gas-phase dissociative ionization e⁻ + SnCl3(OtBu) → SnCl3 + OtBu⁺ (rearranged) + 2 e⁻ | B2GP-PLYP-D3(BJ)//ωB97X-D3(BJ) (remark: not checked against measurements) | 0 K thermochemical threshold energy: 9.09 eV
gas-phase dissociative electron attachment e⁻ + PH(iPr) → PH⁻ + iPr | CCSD(T)//ωB97X-D3(BJ) (remark: not checked against measurements) | 0 K thermochemical threshold energy: 1.67 eV